| Formula | Space group | Method | Unscreened Drude plasma energy [eV] | Lowest principal unscreened plasma frequency [eV] | Lowest plasmon frequency [eV] | Solar absorptance of an opaque sample [%] | Fraction of daylight transmitted by a 10-nm-thick film [%] | Width of the hyperbolic region [eV] |
|---|---|---|---|---|---|---|---|---|
| ScZrGa3 | Cmcm | r²SCAN | 4.22 | 2.86 | 15.73 | 46 | 24 | 0.00 |
| Sr2CuSi3 | Fmmm | r²SCAN | 1.71 | 1.28 | 13.12 | 60 | 34 | 0.00 |